Computed values

r2SCAN predicts that stannite-type Cu₂HgSnTe₄ (remark: without dispersion, so weakly bound layers or chains may lie too far apart) has a cell length a of 6.257 Å and a c-axis lattice parameter of 12.367 Å. Experiment gives it a = 6.162 Å (tetragonal).
HSE06 on r²SCAN geometries predicts that a Ga atom (neighbours O at 1.80, 1.85, 1.91 and 1.93 Å; nearest metal In at 3.02 Å; 1.91 Å from the defect) at an O vacancy (charge +1; the missing O was bonded to 1 In, 1 Ga and 2 Zn; nearest metals Ga at 1.9 Å, In at 2.0 Å, Zn at 2.0 Å, Zn at 2.8 Å and Zn at 2.9 Å) in amorphous In-Ga-Zn oxide (In:Ga:Zn = 5:1:6) (remark: a learned potential made the glass; it may ionize in a larger cell; this form is never the stable one in HSE06) has a l = 0 component of the spin population in the atom's PAW augmentation sphere of 0.007 electrons, a n$_{p}$↑ − n$_{p}$↓ within the atomic PAW sphere of 0.016 electrons and a d spin density integrated over the atom's PAW sphere of 0.010 electrons.
r2SCAN gives non-polar orthorhombic (Pbcn) HfO2 with Zr on 50% of the cation sites, with the dopants filling adjacent cation planes in turn, normal to the polar phase's b axis (Hf$_{16}$Zr$_{16}$O$_{64}$ supercell, cell shape and volume relaxed to zero stress) a shortest lattice parameter of the pseudocubic cell of 4.946 Å, an intermediate-length cell edge in the pseudocubic setting of 5.228 Å and a longest cell edge in the pseudocubic setting of 5.732 Å.
scalar-relativistic ωB97M-V predicts that the bromine–zirconium neutral-atom pair in isolation (lowest-lying state found, measured from the free-atom dissociation limit) (remark: not checked against measurements) has an interaction energy at a separation of 0.3 Å of 8853.9 eV, an interaction energy at a separation of 0.35 Å of 5940.3 eV, an interaction energy at a separation of 0.4 Å of 4123.0 eV, an interaction energy at a separation of 0.45 Å of 2987.9 eV, an interaction energy at a separation of 0.5 Å of 2199.2 eV and an interaction energy at a separation of 0.6 Å of 1171.1 eV.
r²SCAN+rVV10 predicts that wurtzite AlN with Ga on 50% of the cation sites (stress-free, one quasi-random Al24Ga24N48 cell) has an Al effective coordination number of 4.0, an average bond length of Al of 1.892 Å, a Ga effective coordination number of 4.0, an average bond length of Ga of 1.942 Å, a N effective coordination number of 4.0 and an average bond length of N of 1.915 Å.
r2SCAN predicts that an O atom (bonded to 4 Zn at 1.96 to 2.04 Å) in amorphous GaZnO_x (Ga/Zn = 1/5) (quenched structure 1, no defects) (remark: such values missed their lab check; a learned potential made the glass) has a NQCC C_Q for ¹⁷O of 2.09 MHz and a quadrupolar asymmetry of 0.77.
r²SCAN+rVV10//rev-vdW-DF2 gives the CCHCHCCHCC adsorbate on Ru(10$\bar{1}$5) (remark: the same calculation in rev-vdW-DF2 missed its lab check) a formation energy relative to CH$_{4}$(g) and H$_{2}$(g) of 6.88 eV.
r²SCAN + harmonic transition-state theory gives an O vacancy near the SiO$_{2}$/GaN interface, polar faces of GaN (0.7 Å into the amorphous SiO2 from interface 1, the Ga face, (0001), of GaN against SiO2, total charge +2, reaction: H in the O vacancy + H on a nearby anion → the vacancy + H2) (remark: one path at one site in one model; the reactants have a lower arrangement; only H's modes are counted; no tunnelling; not checked against measurements) a forward-rate isotope ratio, H over D, at T = 125 °C of 3.9 and a forward-rate isotope ratio, H over D, at T = 400 °C of 2.4.